First-principles data

LDA gives Bi substituting for S in a sheet of TiS2 (1 in 24) (remark: doubtful) a work function φ of 5.35 eV. MACE-MPA-0 (machine-learned potential) gives the InCa3O(11-20) surface (No. 194) (6.8-Å-thick slab) a surface energy per unit area of 0.69 J/m^2.